[LDA] PbTi2SiO8 (No. 156), at 1 GPa (remark: doubtful): reciprocal of the direction-averaged inverse hole effective mass = 1.899 m₀
[PBE] In8TeSeS6 (No. 8), -0.5% biaxial strain in the (010) plane: reciprocal of the direction-averaged inverse hole effective mass = 0.845 m₀
[LDA] WMoS4 (R3m), +2% biaxial strain in the (0001) plane: reciprocal of the direction-averaged inverse hole effective mass = 0.574 m₀
[r2SCAN] GeSiO4 (No. 187), at 4 GPa (remark: doubtful): reciprocal of the direction-averaged inverse hole effective mass = 1.835 m₀
[PBEsol] Na2HgI4 (No. 82), +2% biaxial strain in the (001) plane, other dimensions held: reciprocal of the direction-averaged inverse hole effective mass = 0.895 m₀, strain energy E_s = 1.618 meV per atom, direction-averaged in-plane stress σ_ip (positive for tension) = 0.348 GPa
[PBE] CaCdF4 (No. 166), +0.75% biaxial strain in the (10-10) plane (remark: doubtful): reciprocal of the direction-averaged inverse hole effective mass = 4.029 m₀
[LDA] calcite-type InBO3: reciprocal of the direction-averaged inverse hole effective mass = 1.518 m₀
[PBE] LiZnP (No. 216), +1% biaxial strain in the (001) plane: reciprocal of the direction-averaged inverse hole effective mass = 0.215 m₀
[PBE] CdMgSTe (No. 160): reciprocal of the direction-averaged inverse hole effective mass = 0.268 m₀
[LAK] B2Te5 (No. 87): reciprocal of the direction-averaged inverse hole effective mass = 0.384 m₀
[PBEsol] HfGeSi2O8 (No. 156): reciprocal of the direction-averaged inverse hole effective mass = 2.000 m₀
[rSCAN] YLuSi2O7 (No. 5): reciprocal of the direction-averaged inverse hole effective mass = 2.597 m₀